Calculated properties

Crystal, Symmetry, Theory, Result
Ga₂InScO₆, R3, DFT (PBEsol), conduction-band effective mass 0.29 mₑ
Ga2PAs, P-4m2, DFT (PBE), stiffness matrix element C33 111.3 GPa; stiffness matrix element C44 57.05 GPa; νH 0.228; calculated Vickers hardness (empirical relation) 6.902 GPa; vL (polycrystal) 5.319 km s⁻¹; vt (polycrystal) 3.159 km s⁻¹